First-principles data

r²SCAN gives BaAu10Al2 in Fmmm an interband ε2 at 0.5 eV of 92, an interband ε2 at 0.75 eV of 66, an interband ε2 at 1 eV of 51, an interband ε2 at 1.25 eV of 46, an interband ε2 at 1.5 eV of 31 and an interband ε2 at 2 eV of 20.
r2SCAN+rVV10 predicts that monoclinic Au3Ge2Bi2 in No. 12 has an interband ε2 at 3 eV of 13 and an interband ε2 at 5 eV of 5.5.
r²SCAN predicts that tetragonal ScTi4Pt5 in No. 123 has an interband ε2 at 3 eV of 13 and an interband ε2 at 5 eV of 12.
r²SCAN predicts that hexagonal LaMgZn in No. 187 has an interband ε2 at 0.5 eV of 65, an interband ε2 at 0.75 eV of 57, an interband ε2 at 1 eV of 48, an interband ε2 at 1.25 eV of 35, an interband ε2 at 1.5 eV of 33 and an interband ε2 at 2 eV of 18.